Computed values

Formula	Case	Method	Remark	ΔEf with respect to the bulk rutile (P42/mnm) phase and free HCl and H₂O at 0 K [meV per cation]	ΔE_bulk of the parent crystal vs. rutile (P42/mnm) [meV per cation]
a free-standing (100) film of 8 cation layers cut from anatase (I41/amd) TiO2	2×1 cell, with 2 × (O replaced by 2 Cl) on each face per 72 Å² cell	PBEsol on r²SCAN+rVV10 geometries	not checked against measurements; these methods wrongly put other TiO2 phases below rutile	5.0	-63.4